Computed values

PBEsol run on MgCdSn2O6 (space group R3, no. 146), (0001) plane strained biaxially by -2% finished: conduction-band effective mass = 0.24 m₀
PBEsol run on Al2O3 (space group R3m, no. 160) finished: conduction-band effective mass = 0.37 m₀